Simulation summary

formula & space group & system & functional & remark & N(E) within ~0.2 eV of EF [states/eV per atom] \\
\hline
AuMg₃ & P6₃/mmc & (0001) facet, 12.8-Å-thick slab & r2SCAN+rVV10 & doubtful & 0.328 \\
AgTi₂ & I4/mmm & (001) facet, 12.1-Å-thick slab & PBE & - & 1.692 \\
rock-salt LaAs & Fm-3m & - & PW91 & doubtful & 0.086 \\
alpha-Ta2C & P-3m1 & (10-10) surface, 13.4 Å film & RPBE & - & 0.631 \\
SrFe2As2 & I4/mmm & - & r²SCAN & doubtful & 0.608 \\
hcp copper & - & (0001) facet, 8.2-Å-thick slab & r²SCAN & - & 0.347 \\
Cu2As & P4/nmm & (100) surface, 3.7 Å film & PBE & - & 0.780 \\
HfTiS2Se2 & Cm & sheet, 2 layers & PBE & doubtful & 0.086 \\